Calculated properties

DFT (PBE) run on CaGaGeH (space group P3m1, no. 156) finished: density = 4.26 g/cm3, decomposition energy (negative if stable) = -10 meV/atom, atomization energy per atom = 3.06 eV atom⁻¹